Simulation summary

r2SCAN meta-GGA gives Zn$_{2}$MnMg$_{3}$O$_{6}$ [P3m1, No. 156] (P3m1 order with 0% unlike pairs) an average DOS within approximately ±0.4 eV of the Fermi level of 0.024 states/eV per atom, a near-E$_{F}$ spin polarization of 66.27 %, a largest on-site spin moment of 3.977 Bohr magnetons and an energy relative to the P3m1 ordering with 25% unlike pairs of -0.602 meV atom⁻¹.
MS2 gives Ga$_{4}$B$_{2}$N$_{3}$Sb$_{3}$ [Cm, No. 8] an average DOS within approximately ±0.4 eV of the Fermi level of 0.259 states/eV per atom.